Mg2SnPbS2Se2 (Cm) by DFT-r2SCAN => cell volume per atom 23.2 Å3/atom
LuHAt$_2$ (P6$_3$/mmc) by r2SCAN+D3(BJ) => cell volume per atom 27.3 Å3/atom